Simulation summary

Calculations on PtRhCuAl3 intermetallic [I4/mmm, #139] with HSE (remark: doubtful: the cell and its end members may not have kept one structure) yield an excess enthalpy over a mechanical mixture of P4/mmm Rh2CuAl3 and P4/mmm Pt2CuAl3 of 19.03 meV atom⁻¹.